First-principles data

DFT-r2SCAN gives TiFeCuGa (space group F-43m) a unscreened plasma energy of free electrons of 3.73 eV, a lowest plasmon of 15.47 eV, a sunlight absorbed by an opaque piece of 47 %, a daylight through a 10 nm film of 27 % and a mean interband ε2 from 800 to 2500 nm of 30. DFT-r2SCAN gives BaV2TeO8 (space group P21/c) a mean electron mass of 30.00 m_e. DFT-r2SCAN gives Ca3Pd3Pt (space group Cmcm) a mean Bader basin volume (Ca) of 14.3 Å³, a mean Bader basin volume (Pd) of 26.9 Å³ and a mean Bader basin volume (Pt) of 28.6 Å³. DFT-r2SCAN gives LaAg2Zn5 (space group Immm) a nearest neighbours (Ag–Zn) of 2.54 Å and a nearest neighbours (La–Ag) of 3.30 Å. DFT-r2SCAN predicts that CaTa2Al4 (space group I4/mmm) has a unscreened plasma energy of free electrons of 4.09 eV, a least unscreened plasma energy over polarisations of 3.63 eV, a lowest plasmon of 16.62 eV, a sunlight absorbed by an opaque piece of 44 %, a daylight through a 10 nm film of 27 % and a width of hyperbolic range of 0.00 eV. DFT-HSE06 predicts that C12H12N2O7 (space group P21212) has a calculated band gap of 3.92 eV. DFT-r2SCAN predicts that Ni3Ir3Ga2 (space group Pmmm) has a states at the Fermi level of 0.57 per eV per atom. DFT-r2SCAN gives BaIr4As12 (space group Im-3) a reflectance (450 nm) of 47 %, a reflectance (550 nm) of 42 %, a reflectance (633 nm) of 38 % and a reflectance (650 nm) of 37 %. DFT-r2SCAN gives TlCuInF6 (space group Imma) an electron density of states mass of 2.8 m_e, an effective density of conduction states at 300 K of 1.1e+20 per cm³, a distance to the next conduction band of its spin of 0.03 eV, a hole mass of 3.9 m_e, a hole density of states mass of 5.8 m_e and an effective density of valence states at 300 K of 3.5e+20 per cm³. r²SCAN with spin–orbit coupling gives NaCdInCl6 (space group P-31c) a r2SCAN gap with the coupling of 4.13 eV. DFT-r2SCAN predicts that HfPt2Au (space group Pmmn) has a states at the Fermi level of 0.35 per eV per atom. r²SCAN+rVV10 predicts that Rb3YAc2Te6 (space group C2/m) has a volume of 40.9 Å³/atom. DFT-r2SCAN predicts that Hf3Ti2Pt3 (space group P63/mcm) has an electrons per atom (filled shells, Hf 5d) of 3.0, a band centre from the Fermi level (filled shells, Hf 5d) of -2.40 eV, an electrons per atom (filled shells, Ti 3d) of 2.9, a band centre from the Fermi level (filled shells, Ti 3d) of -1.78 eV, an electrons per atom (filled shells, Pt 5d) of 8.8 and a band centre from the Fermi level (filled shells, Pt 5d) of -4.29 eV. r²SCAN+rVV10 predicts that C10H4N2S4 (space group P21/c) has an electron mass (at 9° from the normal to the bc plane) of 4.2 m_e, an electron mass (along b) of 4.2 m_e and an electron mass (at 9° from c) of 22 m_e. DFT-r2SCAN gives HfZrTiIr (space group Imm2) a bulk modulus of 142 GPa. DFT-r2SCAN gives TmCu4Ag (space group F-43m) a unscreened plasma energy of free electrons of 4.05 eV, a lowest plasmon of 10.24 eV, a plasmonic quality −ε1/ε2 at 633 nm of 0.06, a sunlight absorbed by an opaque piece of 35 %, a daylight through a 10 nm film of 25 % and a mean interband ε2 from 800 to 2500 nm of 36. DFT-HSE06 predicts that Li2CoSnO4 (space group P2/m) has a sizes of the largest moments within atomic spheres (Co) of 2.62 μB. DFT-r2SCAN predicts that Sc4CoPt2Zn (space group R-3m) has an energy of formation of -0.87 eV/atom. DFT-r2SCAN predicts that RbScTi2O6 (space group C2/c) has an energy above hull of 123 meV/atom, a cohesive energy of 6.29 eV/atom and a density of 3.23 g/cm³. DFT-r2SCAN predicts that LaNb8O14 (space group Pbam) has a mean Bader charge (La) of 2.22 e, a mean Bader charge (Nb) of 1.96 e and a mean Bader charge (O) of -1.28 e. DFT-HSE06 predicts that SrAgZn2F8 (space group I-4) has a calculated least direct gap of 2.30 eV. r²SCAN+rVV10 gives Rb2PoCl6 (space group Fm-3m) a field gradient Vzz (Rb) of 0.00 ×10²¹ V/m², a field gradient Vzz (Po) of 0.00 ×10²¹ V/m², a field gradient Vzz (Cl) of 13.2 ×10²¹ V/m², a field gradient's asymmetry (Cl) of 0.00, a quadrupole coupling size (Cl) of 26.0 MHz and a highest NQR line (Cl) of 13.0 MHz. DFT-r2SCAN predicts that Sr5Pd2In (space group I4/mcm) has a unscreened plasma energy of free electrons of 1.91 eV, a lowest plasmon of 9.12 eV, a plasmonic quality −ε1/ε2 at 633 nm of 0.35, a sunlight absorbed by an opaque piece of 44 %, a daylight through a 10 nm film of 37 % and a width of hyperbolic range of 0.00 eV. r²SCAN+rVV10 predicts that Hf2Te3Se (space group P-3m1) has a plasma frequency of 0.79 eV, a rms Fermi velocity of 3.16 ×10⁵ m/s, a resistivity times mean free path of 272 ×10⁻¹⁶ Ω m², a lowest plasma frequency of 0.36 eV, a highest plasma frequency of 0.94 eV and a resistivity times mean free path along best axis of 203 ×10⁻¹⁶ Ω m². DFT-r2SCAN predicts that HfTaSi2As2 (space group P4mm) has a mean Bader charge (Hf) of 1.62 e, a mean Bader charge (Ta) of 1.30 e, a mean Bader charge (Si) of -0.53 e and a mean Bader charge (As) of -0.94 e. DFT-r2SCAN predicts that HfTi3Zn4 (space group P4/mmm) (remark: metallic, and in good metals electrons carry most of the heat) has a bulk over shear modulus of 2.09, a longitudinal sound speed of 5.10 km/s, a transverse sound speed of 2.76 km/s, a mean sound speed of 3.08 km/s, a Debye temperature of 365 K and a minimum lattice thermal conductivity of 0.94 W/(m K). r²SCAN+rVV10 predicts that K4BiPu3Se8 (space group R-3m) has a magnetisation of 0.36 T. r²SCAN+U gives Sr3NiInO6 (space group C2/c) a volume of 13.6 Å³/atom. DFT-r2SCAN predicts that BaYPt2Zn2 (space group P-3m1) has a field gradient Vzz (Zn) of 8.00 ×10²¹ V/m², a field gradient's asymmetry (Zn) of 0.00, a quadrupole coupling size (Zn) of 23.6 MHz and a highest NQR line (Zn) of 7.08 MHz. r²SCAN+rVV10 gives Sr3Al2As4 (space group C2/c) a mean Bader basin volume (Sr) of 20.2 Å³, a mean Bader basin volume (Al) of 7.7 Å³ and a mean Bader basin volume (As) of 40.9 Å³. r²SCAN shifted to the HSE06 gap gives Rb2KMnH6 (space group Fm-3m) a refractive index at long wavelengths of 1.71, an electronic permittivity of 2.91, a refractive index at 589 nm of 1.74, an onset of direct absorption at 1 per μm of 2.80 eV, a calculated onset above band gap of 0.55 eV and an onset of direct absorption at 10 per μm of 5.81 eV. r²SCAN+rVV10 predicts that damaraite (Pb3O2(OH)Cl) has a calculated least direct gap with spin-orbit coupling of 2.38 eV.